## K2SiAs2 (Ibam), temperature: 50
r2SCAN results
highest principal lattice thermal conductivity (LTC) at 50 K from an r2SCAN phonon BTE calculation: 19.18 W/m-K
isotropic average of the lattice thermal conductivity tensor at 50 K without isotopic disorder (phonon Boltzmann equation, r2SCAN meta-GGA): 12.18 W/m-K
four-phonon scattering fraction for heat-carrying modes at 50 K from the Boltzmann transport equation with r2SCAN: 1.5 %
phonon mean free path at which the normalized cumulative κL reaches 0.5 (BTE with r2SCAN, T = 50 K): 302.4 nm
lattice thermal conductivity along the a axis at 50 K from the Boltzmann transport equation with r2SCAN: 10.00 W/m-K
phonon thermal conductivity along b at 50 K from r²SCAN Boltzmann transport calculations: 6.99 W/m-K